Simulation summary

crystal, symmetry, theory, result
Ga2Ta4N, Pbam, DFT-r2SCAN, ρλ product along the least favorable axis 38.8 ×10⁻¹⁶ Ω m²
Mo3Nb2Ta2, R-3m, DFT-r2SCAN, ρλ product along the least favorable axis 7.04 ×10⁻¹⁶ Ω m²
Zn6MgCa5, Immm, DFT-r2SCAN, ρλ product along the least favorable axis 16.7 ×10⁻¹⁶ Ω m²
Al9Y2Ca, R-3m, DFT-r2SCAN, ρλ product along the least favorable axis 24.8 ×10⁻¹⁶ Ω m²
PtRh2Cr, I-4m2, DFT-r2SCAN, ρλ product along the least favorable axis 9.52 ×10⁻¹⁶ Ω m²
TaZr3Ca4N8, R-3m, DFT-r2SCAN, ρλ product along the least favorable axis 28.8 ×10⁻¹⁶ Ω m²
ordered Zr2.5Ti2.5Sn3, Amm2, DFT-r2SCAN, ρλ product along the least favorable axis 38.0 ×10⁻¹⁶ Ω m²
Sn4Al3MgBa2, P-4m2, DFT-r2SCAN, ρλ product along the least favorable axis 255 ×10⁻¹⁶ Ω m²
Zn6Au6La, Immm, DFT-r2SCAN, ρλ product along the least favorable axis 21.6 ×10⁻¹⁶ Ω m²
Ga2RhLa2, C2/m, DFT-r2SCAN, ρλ product along the least favorable axis 40.3 ×10⁻¹⁶ Ω m²
Sn4Pt2Co, R-3m, DFT-r2SCAN, ρλ product along the least favorable axis 52.9 ×10⁻¹⁶ Ω m²
CaMnCoAs2, Cm, DFT-r2SCAN, ρλ product along the least favorable axis 94.8 ×10⁻¹⁶ Ω m²
AgPtBa2N, P4/mmm, r2SCAN+rVV10, ρλ product along the least favorable axis 28.9 ×10⁻¹⁶ Ω m²
IrCo2V, P4/mmm, DFT-r2SCAN, ρλ product along the least favorable axis 10.7 ×10⁻¹⁶ Ω m²; spin polarization of the current -39 %
BiZr2Te, P2_1/c, r2SCAN+rVV10, ρλ product along the least favorable axis 50.1 ×10⁻¹⁶ Ω m²
Ni2YbGe2, I4/mmm, DFT-r2SCAN, ρλ product along the least favorable axis 11.0 ×10⁻¹⁶ Ω m²
AgIr5Sc6, Immm, DFT-r2SCAN, ρλ product along the least favorable axis 30.0 ×10⁻¹⁶ Ω m²
Co9Sc2Ca, R-3m, DFT-r2SCAN, ρλ product along the least favorable axis 17.8 ×10⁻¹⁶ Ω m²; spin polarization of the current 62 %
Al9Mg2La, R-3m, DFT-r2SCAN, ρλ product along the least favorable axis 12.5 ×10⁻¹⁶ Ω m²
W2CrMn3, R-3m, DFT-r2SCAN, ρλ product along the least favorable axis 12.3 ×10⁻¹⁶ Ω m²; spin polarization of the current -16 %
Sn5Sc6, Ibam, DFT-r2SCAN, ρλ product along the least favorable axis 45.0 ×10⁻¹⁶ Ω m²
Fe2EuB6, Immm, DFT-r2SCAN, ρλ product along the least favorable axis 36.9 ×10⁻¹⁶ Ω m²
AuMg2SrSi, I4mm, DFT-r2SCAN, ρλ product along the least favorable axis 21.5 ×10⁻¹⁶ Ω m²
Ga4CuIrSr2, Amm2, DFT-r2SCAN, ρλ product along the least favorable axis 23.8 ×10⁻¹⁶ Ω m²
Sn3GaAu4Sr2, P-4m2, DFT-r2SCAN, ρλ product along the least favorable axis 21.0 ×10⁻¹⁶ Ω m²
Ga4ZnNi, I4/mcm, DFT-r2SCAN, ρλ product along the least favorable axis 14.9 ×10⁻¹⁶ Ω m²
LaMg2Sb2, I4/mmm, r2SCAN+rVV10, ρλ product along the least favorable axis 48.7 ×10⁻¹⁶ Ω m²
TiMnTe3, R-3, r2SCAN+rVV10, ρλ product along the least favorable axis 837 ×10⁻¹⁶ Ω m²
K4P3, Cmcm, r2SCAN+rVV10, ρλ product along the least favorable axis 849 ×10⁻¹⁶ Ω m²
NiFe6Ge, C2/m, DFT-r2SCAN, ρλ product along the least favorable axis 12.6 ×10⁻¹⁶ Ω m²; spin polarization of the current 82 %
L10 PdZn, P4/mmm, DFT-r2SCAN, ρλ product along the least favorable axis 13.9 ×10⁻¹⁶ Ω m²
Rh4Fe3V, Pmma, DFT-r2SCAN, ρλ product along the least favorable axis 18.6 ×10⁻¹⁶ Ω m²; spin polarization of the current 37 %